Calculated properties

crystal & symmetry & system & method & shortest Ni–Ni distance [Å] \\
\hline
W4NiIr5Co6 & Pmm2 & middle pair & r2SCAN & 4.260 \\
Au6Ag15Zn10Ni2 & C2/m & middle pair & r2SCAN & 3.896 \\